First-principles data

cubic LaRhF₆ (Fm3̄m) by r²SCAN => mean Bader basin volume (La) 19.6 Å³, mean Bader basin volume (Rh) 12.0 Å³, mean Bader basin volume (F) 16.6 Å³
La4AuTe3 (Cmmm) by r2SCAN+rVV10 => mean Bader basin volume (La) 24.4 Å³, mean Bader basin volume (Au) 39.4 Å³, mean Bader basin volume (Te) 42.2 Å³
hexagonal Y₁₀IrAl₃ (P6₃/mmc) by r²SCAN => mean Bader basin volume (Y) 22.9 Å³, mean Bader basin volume (Ir) 38.7 Å³, mean Bader basin volume (Al) 37.0 Å³
cubic ordered Zr₃In₀.₅Ga₀.₅ (Pm3̄) by r²SCAN => mean Bader basin volume (Zr) 19.8 Å³, mean Bader basin volume (In) 28.4 Å³, mean Bader basin volume (Ga) 26.1 Å³
rhombohedral Ca₂Au₁₅Bi₂ (R3̄m) by r²SCAN => mean Bader basin volume (Ca) 14.4 Å³, mean Bader basin volume (Au) 20.9 Å³, mean Bader basin volume (Bi) 25.7 Å³
Ni2O(SO4) (I41/amd) by r2SCAN+U => mean Bader basin volume (Ni) 9.2 Å³, mean Bader basin volume (S) 3.4 Å³, mean Bader basin volume (O) 13.1 Å³
C14H18 (P21/c) by r2SCAN+rVV10 => mean Bader basin volume (C) 9.9 Å³, mean Bader basin volume (H) 6.6 Å³
orthorhombic Sc₃Au₄Si₄ (Immm) by r²SCAN => mean Bader basin volume (Sc) 11.6 Å³, mean Bader basin volume (Au) 22.3 Å³, mean Bader basin volume (Si) 17.0 Å³
PbTi2O6 (C2/m) by r²SCAN => mean Bader basin volume (Pb) 14.2 Å³, mean Bader basin volume (Ti) 6.9 Å³, mean Bader basin volume (O) 13.4 Å³
orthorhombic Rh₂B (Pnma) by r²SCAN => mean Bader basin volume (Rh) 13.9 Å³, mean Bader basin volume (B) 6.7 Å³
orthorhombic Cs₂LiWF₆ (Pmmn) by r2SCAN+U => mean Bader basin volume (Cs) 31.1 Å³, mean Bader basin volume (Li) 3.5 Å³, mean Bader basin volume (W) 13.4 Å³, mean Bader basin volume (F) 15.4 Å³
tetragonal MgPt₅Ag₂ (I4/mmm) by r²SCAN => mean Bader basin volume (Mg) 4.8 Å³, mean Bader basin volume (Pt) 18.2 Å³, mean Bader basin volume (Ag) 14.8 Å³
tetragonal La₂Rh₃InGe₄ (P4̄m2) by r²SCAN => mean Bader basin volume (La) 21.5 Å³, mean Bader basin volume (Rh) 20.7 Å³, mean Bader basin volume (In) 19.5 Å³, mean Bader basin volume (Ge) 18.0 Å³
tetragonal AgIn₂Ga₉ (P4/mmm) by r²SCAN => mean Bader basin volume (Ag) 18.3 Å³, mean Bader basin volume (In) 24.1 Å³, mean Bader basin volume (Ga) 18.9 Å³
tetragonal ScMg₂Rh₅P₂ (P4/mbm) by r²SCAN => mean Bader basin volume (Sc) 10.3 Å³, mean Bader basin volume (Mg) 5.7 Å³, mean Bader basin volume (Rh) 20.4 Å³, mean Bader basin volume (P) 13.5 Å³
YbMg2 (P63/mmc) by r²SCAN => mean Bader basin volume (Yb) 24.0 Å³, mean Bader basin volume (Mg) 28.2 Å³